Simulation summary

| crystal | functional | remark | energy of a form that breaks surface bonds, relative to the lowest intact form [eV] |
|---|---|---|---|
| adsorbed iridium cluster of 3 atoms on single-layer MoS2 | r2SCAN+rVV10 | this method missed its lab check; reactions weren't searched for, so a lower one may exist | -1.06 |
| W_3 on fully CH3-terminated Si(111) (one CH3 on each top Si atom) | r2SCAN+rVV10 | this method missed its lab check; reactions weren't searched for, so a lower one may exist | -3.02 |